Calculated properties

Formula, Symmetry, Theory, Atomic volume [A^3/atom]
PtGeTe, P213, r2SCAN, 20.8
CaSiBr, P-3m1, r2SCAN+rVV10, 25.9
ordered NaBr0.4Cl0.6, "R-3m, No. 166", r2SCAN, 23.7
TiIr5PtSn, "P4/mmm, No. 123", r2SCAN, 15.0